formula & space group & case & functional & remark & formation energy [eV] \\
\hline
trigonal HfCo$_{2}$P$_{2}$ & P$\bar{3}$m1 & Vac$_{\mathrm{Hf}}^{0}$ defect, 30-atom cell, from the pure elements & DFT-r2SCAN & - & 3.42 \\
tetragonal Fe$_{2}$Pt$_{3}$Ni$_{3}$ & I4$_{1}$22 & Vac$_{\mathrm{Fe}}^{0}$ defect, 32-atom cell, from the pure elements & DFT-r2SCAN & - & 1.52 \\
tetragonal Sr$_{3}$Sc$_{2}$Cu$_{2}$O$_{5}$Se$_{2}$ & I4/mmm & Vac$_{\mathrm{O}}^{0}$ defect (4-fold site), 28-atom cell, from the pure elements & SevenNet-l3i5 (machine-learned potential) & - & 6.11 \\
orthorhombic Ga$_{5}$AlAs$_{2}$Sb$_{4}$ & Pmm2 & Ga$_{\mathrm{Sb}}^{0}$ defect (site 4 of 4), 24-atom cell, from the pure elements & DFT-PBEsol & doubtful & 1.19 \\
Sr2Au4AgGa3 & C222 & neutral Ag-on-Au antisite (site 1 of 3), 30-atom cell, from the pure elements & DFT-HSE06 & doubtful: it includes the strain energy of another functional's geometry & 0.55 \\
triclinic Hf$_{3}$ZrO & P1 & Vac$_{\mathrm{Zr}}^{0}$ defect (13-fold site), 30-atom cell, from the pure elements & DFT-HSE06 & doubtful: it includes the strain energy of another functional's geometry & 3.16 \\
trigonal ordered Hf$_{0.5}$Zr$_{0.5}$S$_{1.5}$Te$_{0.5}$ & P$\bar{3}$m1 & Vac$_{\mathrm{Zr}}^{0}$ defect, 36-atom cell, from the pure elements & MACE-MPA-0 (machine-learned potential) & doubtful: it includes the strain energy of another functional's geometry & 4.74 \\
tetragonal MnFeAl$_{2}$ & I$\bar{4}$m2 & Fe$_{\mathrm{Mn}}^{0}$ defect, 36-atom cell, from the pure elements & PET-OMat-S (machine-learned potential) & - & -0.02 \\